{"formula": "Mg2Cd3Zn3O8", "sg": "P3m1", "case": "biaxial ε_∥ = +2.4%, (11-20) plane", "xc": "SevenNet-0 (machine-learned potential)", "volume [Å³ per atom]": 14.3}
{"formula": "BiSbSeTe2", "case": "2D sheet, uniaxial ΔL/L_0 = +0.8% along the in-plane direction orthogonal to a shortest lattice vector", "xc": "DFT (PBE)", "remark": "doubtful", "electron affinity [eV]": 4.62}
{"formula": "MoCo2B3", "sg": "Pmc21", "xc": "DFT (PBE)", "lattice constant a [Å]": 2.754, "lattice constant b [Å]": 8.671, "lattice constant c [Å]": 4.707}
{"formula": "PtNi5Si3", "sg": "Amm2", "case": "ε_biax = +2.4% in the (001) plane, all other strains zero", "xc": "DFT (PBEsol)", "remark": "doubtful", "shortest distance from Pt to its first shell of neighbours [Å]": 2.383, "longest distance from Pt to its first shell of neighbours [Å]": 2.409}
{"formula": "CdInAlO4", "sg": "R3m", "case": "at 5 GPa", "xc": "PET-MAD-S 1.6 (machine-learned potential)", "volume [Å³ per atom]": 11.9}
{"formula": "Nb2W2S5TeSe2", "sg": "Pm", "case": "+3.38% shear strain between [010] and [100]", "xc": "PBE+D3(BJ)", "density of states within about 0.4 eV of the Fermi level [states/eV per atom]": 0.340, "energy relative to the unstrained cell [meV/atom]": 4.621, "shear stress [GPa]": 2.183}
{"formula": "t-tellurium", "case": "biaxial ε_∥ = -0.8%, (0001) plane", "xc": "r2SCAN+D3(BJ)", "energy relative to the unstrained cell [meV/atom]": 0.448, "mean in-plane stress, positive in tension [GPa]": -0.215}
{"formula": "KYMo2O6", "sg": "P-6m2", "xc": "DFT (PBE)", "remark": "doubtful", "density of states within about 0.2 eV of the Fermi level [states/eV per atom]": 0.164, "spin polarisation near the Fermi level [%]": 81.99}